{"compound": "monoclinic SrCa5Sb3At3", "space_group": "Cm", "system": "at a pressure of 6 GPa", "method": "PET-MAD-S 1.6+D3(BJ) (machine-learned potential)", "atomic volume [Å³ per atom]": 30.8}
{"compound": "tetragonal TiCuGeSi", "space_group": "P4/nmm", "method": "DFT-r2SCAN", "atomic volume [Å³ per atom]": 14.3}
{"compound": "rhombohedral Pb4CdSTe4", "space_group": "R-3m", "system": "at a pressure of 2 GPa", "method": "DFT-HSE06", "atomic volume [Å³ per atom]": 30.3}
{"compound": "cubic FeNi2Ge", "space_group": "Fm-3m", "method": "MACE-MPA-0 (machine-learned potential)", "atomic volume [Å³ per atom]": 12.1}
{"compound": "trigonal In2Ga2PAs3", "space_group": "P3m1", "system": "+2.4% [0001] uniaxial strain", "method": "DFT-r2SCAN", "atomic volume [Å³ per atom]": 25.3}
{"compound": "MgBeZn2S4", "space_group": "R3m", "method": "PET-OMAD-S (machine-learned potential)", "atomic volume [Å³ per atom]": 18.7}
{"compound": "Sc3AsS2", "space_group": "C2/m", "method": "DFT-r2SCAN", "atomic volume [Å³ per atom]": 18.6}
{"compound": "orthorhombic Mo3Mn3Ir3Si2Ge", "space_group": "Imm2", "method": "SOGGA", "remark": "doubtful", "atomic volume [Å³ per atom]": 13.2}